Computed values

| Compound | Space group | System | Functional | Remark | Result |
|---|---|---|---|---|---|
| ZnGaInO4 | P2/m, No. 10 | O_i–Al_Zn center, Ga and Zn ordered in rows, charge -1, on the O site with 2 Ga at 1.89 to 1.90 Å and 2 Zn at 1.99 to 2.34 Å, atom: Zn with 6 O at 2.00 to 2.23 Å, 2.0 Å from the defect | HSE06 ΔSCF on r²SCAN geometries | such values missed their lab check, which had only other elements | E_B(Zn 2p) − E_B(Zn 2p, perfect crystal) -0.67 eV |
| amorphous mixed oxide of indium, gallium and zinc in the atomic proportions 1:1:2 | - | Zn atom (neighbours O at 1.89, 1.90 and 2.06 Å; H at 1.71 Å; nearest metal Zn at 3.08 Å; 1.71 Å from the defect) at an O vacancy holding one H (charge +1; as H on metal; the missing O was bonded to 2 In and 2 Zn; nearest metals Zn at 1.8 Å, In at 2.1 Å, In at 2.3 Å, Zn at 2.5 Å and In at 3.1 Å) | LAK ΔSCF on r²SCAN geometries | not checked against measurements; a learned potential made the glass; without the cell's charged background, about 0.2 eV higher per unit of positive charge | Zn 2p binding energy relative to the average for zinc in the defect-free film 0.28 eV |
| amorphous ternary oxide containing gallium and zinc in a mole ratio of 2 to 1 | - | Zn atom (neighbours O at 1.93, 1.94, 1.98 and 2.06 Å; nearest metal Ga at 3.06 Å; 2.32 Å from the defect) at interstitial H (charge +1; as a hydroxyl; nearest metals Zn at 2.3 Å, Ga at 2.4 Å, Zn at 2.6 Å, Zn at 2.8 Å and Ga at 3.1 Å) | HSE06 ΔSCF on r²SCAN geometries | not checked against measurements; a learned potential made the glass; without the cell's charged background, about 0.2 eV higher per unit of positive charge | Zn 2p binding energy relative to the average for zinc in the defect-free film 0.32 eV |
| amorphous In-Ga-Zn oxide (In:Ga:Zn = 4:2:3) | - | Zn atom (neighbours O at 1.95, 1.99, 2.01 and 2.19 Å; nearest metal Zn at 2.77 Å; 2.56 Å from the defect) at an O vacancy (charge +2; the missing O was bonded to 2 In, 1 Ga and 1 Zn; nearest metals Ga at 2.0 Å, In at 2.1 Å, In at 2.5 Å, Zn at 2.6 Å and Zn at 3.2 Å) | HSE06 ΔSCF on r²SCAN geometries | not checked against measurements; a learned potential made the glass; without the cell's charged background, about 0.2 eV higher per unit of positive charge | Zn 2p binding energy relative to the average for zinc in the defect-free film 1.00 eV |
| bilayer of a-Al2O3 on top of a-InGaZn4O7 | - | Zn atom (bonded to 4 O at 1.96 to 2.09 Å; 6.6 Å into the amorphous InGaZn4O7 from the interface) in a stack | HSE06 ΔSCF | atoms' shifts narrowly missed their lab check; one small model of the interface | E_B − ⟨E_B⟩ for Zn 2p (average taken inside the amorphous InGaZn4O7) -0.05 eV |
| amorphous ternary oxide containing gallium and zinc in a mole ratio of 1 to 2 | - | Zn atom (with a share of the trapped electrons; neighbours O at 1.94, 2.03 and 2.07 Å; nearest metal Zn at 2.59 Å; 4.35 Å from the defect) at interstitial H (charge -1; as a hydroxyl; nearest metals Zn at 2.3 Å, Zn at 2.4 Å, Ga at 2.6 Å, Ga at 2.6 Å and Ga at 2.9 Å) | r²SCAN ΔSCF | not checked against measurements; a learned potential made the glass; metals trap two of the electrons, and in HSE06 such forms are almost never as stable as charge +1; without the cell's charged background, about 0.2 eV higher per unit of positive charge | Zn 2p binding energy relative to the average for zinc in the defect-free film -0.03 eV |
| amorphous ternary oxide containing indium and zinc in a mole ratio of 1 to 3 | - | Zn atom (neighbours O at 1.93, 1.95, 2.03 and 2.05 Å; nearest metal Zn at 2.55 Å; 1.83 Å from the defect) at an O vacancy (charge +2; the missing O was bonded to 2 In and 2 Zn; nearest metals Zn at 1.8 Å, Zn at 2.4 Å, In at 2.6 Å, Zn at 2.6 Å and In at 2.7 Å) | HSE06 ΔSCF on r²SCAN geometries | not checked against measurements; a learned potential made the glass; without the cell's charged background, about 0.2 eV higher per unit of positive charge | Zn 2p binding energy relative to the average for zinc in the defect-free film 0.40 eV |
| wurtzite ZnO | P63mc | Cu on Zn's site next to F on O's site, charge 0, atom: Zn with 3 O at 1.93 to 1.94 Å and 1 F at 2.08 Å, 2.1 Å from the defect | HSE06 ΔSCF on r²SCAN geometries | such values missed their lab check, which had only other elements | E_B(Zn 2p) − E_B(Zn 2p, perfect crystal) 0.51 eV |